r2SCAN+rVV10 predicts that a Si dangling bond (backed by three C) near the interface of SiO2 on the polar faces of 4H-SiC (0.8 Å into the 4H-SiC from interface 1, the Si face, (0001), of 4H-SiC against SiO2, total charge 0, reaction: Si-H + H2O → Si-OH + H2) (remark: one path at one site in one model; not checked against measurements) has an energy of the initial state with respect to a lone neutral passivated site and a free H2O molecule of -0.64 eV, an ETS − [E(neutral passivated site) + E(H2O, gas)] of 1.26 eV and a FS energy vs. lone neutral passivated center and H2O(g) of -0.72 eV.

B2GP-PLYP-D3(BJ)//ωB97X-D3(BJ) gives FeI2(CO)⁻ formation through loss of neutral CO in DEA to gaseous FeI2(CO)2 (remark: not checked against measurements; a ground state's spin is unsure; spin-contaminated) a 0 K thermochemical threshold energy of -2.43 eV.